Calculated properties

Task: estimate the r2SCAN+rVV10 + transition-state theory with a kT/h prefactor result for a Si dangling bond (backed by three Si, a model of the Pb1 centre) near the interface of SiO2 layer on Si(001) (model no. 2) (1.1 Å into the Si from interface 2, total charge 0, reaction: Si• + HF → Si-F + H) (remark: one path at one site in one model; the released atom ends up bonded, not free; an end point may not be fully relaxed; not checked against measurements).
Answer: base-10 logarithm of the zero-point-corrected forward rate in s⁻¹ at 125 °C -1.0 and base-10 logarithm of the zero-point-corrected forward rate in s⁻¹ at 400 °C 4.9

Q: What does LC-ωPBE + transition-state theory with a kT/h prefactor give for a Ge dangling bond with three Ge back-bonds in the near-interface region of Ge(111) covered by GeO2 (0.9 Å into the Ge from interface 2, total charge 0, reaction: Ge• + H2 → Ge-H + H) (remark: one path at one site in one model; the released atom ends up bonded, not free; not checked against measurements)?
A: The base-10 logarithm of the zero-point-corrected forward rate in s⁻¹ at 125 °C is -1.3, the base-10 logarithm of the zero-point-corrected forward rate in s⁻¹ at 400 °C is 4.7, the log10 kr (s⁻¹, ZPE-corrected, T = 125 °C) is 5.2 and the log10 kr (s⁻¹, ZPE-corrected, T = 400 °C) is 8.6.

Task: estimate the HSE06 + transition-state theory with a kT/h prefactor result for O-vacancy defect near the interface of an amorphous HfO2 film on amorphous SiO2 (model #2) (1.2 Å into the amorphous SiO2 from interface 1, total charge 0, reaction: Si-Si + H2 → Si-H + H-Si) (remark: one path at one site in one model; an end point may not be fully relaxed; may include a change elsewhere in the stack; not checked against measurements).
Answer: base-10 logarithm of the zero-point-corrected forward rate in s⁻¹ at 125 °C -19.9 and base-10 logarithm of the zero-point-corrected forward rate in s⁻¹ at 400 °C -6.3

Q: What does HISS + transition-state theory with a kT/h prefactor give for Al2O3/Al0.25Ga0.75N(0001) interface with a nearby oxygen vacancy (2.9 Å into the amorphous Al2O3 from interface 2, the N face, (000-1), of Al0.25Ga0.75N against Al2O3, total charge +1, reaction: H in the O vacancy → the vacancy + H on a nearby anion) (remark: one path at one site in one model; not checked against measurements)?
A: The base-10 logarithm of the zero-point-corrected forward rate in s⁻¹ at 125 °C is -19.4, the base-10 logarithm of the zero-point-corrected forward rate in s⁻¹ at 400 °C is -6.0, the log10 kr (s⁻¹, ZPE-corrected, T = 125 °C) is 7.1 and the log10 kr (s⁻¹, ZPE-corrected, T = 400 °C) is 9.7.

Task: estimate the HISS + transition-state theory with a kT/h prefactor result for a Si dangling bond (backed by three O) near the interface of SiO2 on Si0.5Ge0.5(001) strained to Si (3.6 Å into the amorphous SiO2 from interface 2, total charge 0, reaction: Si-H + H2O → Si-OH + H2) (remark: one path at one site in one model; an end point may not be fully relaxed; not checked against measurements).
Answer: base-10 logarithm of the zero-point-corrected forward rate in s⁻¹ at 125 °C -6.7 and base-10 logarithm of the zero-point-corrected forward rate in s⁻¹ at 400 °C 1.5

Task: estimate the r2SCAN+rVV10 + transition-state theory with a kT/h prefactor result for a Ga dangling bond back-bonded to three N atoms near the Al2SiO5/GaN(0001) interface (0.9 Å into the GaN from interface 1, the Ga face, (0001), of GaN against Al2SiO5, total charge 0, reaction: among the atoms of Ga• + H2, a step that breaks H-H and forms Ga-H) (remark: one path at one site in one model; a more direct path may be much lower; not checked against measurements).
Answer: base-10 logarithm of the zero-point-corrected forward rate in s⁻¹ at 125 °C 7.4 and base-10 logarithm of the zero-point-corrected forward rate in s⁻¹ at 400 °C 9.9